Computed values

We ran DFT (r2SCAN) on MAX-phase Ti2GaN (+2.25% uniaxial strain along [0001]) and found that its calculated E_g is 0.0 eV. We ran SevenNet-0 (machine-learned potential) on Fe3Se3S (R-3m) and found that its B_0 is 37 GPa. We ran DFT (PBEsol) on a 2D slab of Hg6TeS3Se2 (+0.8% biaxial strain in its plane) (remark: doubtful) and found that its CBM depth below vacuum is 4.9 eV. We ran PBEsol+DMFT on Ir3Co4Ru (Cm) and found that its calculated E_g is 0.0 eV. When Re4Fe2PtNi3 (P4mm) is calculated with rMS-RPBEl, the DOS within ~0.2 eV of E_F is 0.931 states/eV per atom, the near-E_F spin polarization is 6.34 % and the maximum local spin moment is 2.081 μB. We ran BLYP on Ti7W6O30 (P3) and found that its volume is 13 Å³ per atom. We ran DFT (PBEsol) on ordered CuIn0.5Ga0.5SeTe (C2) and found that its E_f is -0.3 eV per atom. When BaYSi4 (P6/mmm) is calculated with hybrid DFT (HSE06), the calculated E_g is 0.0 eV.